According to r2SCAN+U fit to orders, MnCoLa₂O₆ in R-3 (transition: Curie) has a Curie-Weiss temperature by the fit to orders of 354 K, a magnon bandwidth by the fit to orders of 135 meV and a spin-wave stiffness by the fit to orders of 123 meV Å².